Computed values

## orthorhombic La2CoRhGe4 (Amm2)
r2SCAN meta-GGA results
D(EF): 0.42 per eV per atom